First-principles data

At the r2SCAN on r2SCAN+rVV10 geometries level, a surface Mo atom (bonded to H and 10 Mo, and to C of the adsorbate; level with the adsorbate-free surface's top heavy atom) beside the adsorbed product of the step ZnEt* → Zn* + Et* (earlier: ZnEt2 dissociates at its bond to Et) on bare Mo(110) surface (coverage 0.89 per nm²) (remark: the product may have lower forms) shows a Bader charge of Mo (ground state) of 0.12 e and a Bader charge of Mo (with the core hole, counting its charge) of -0.32 e.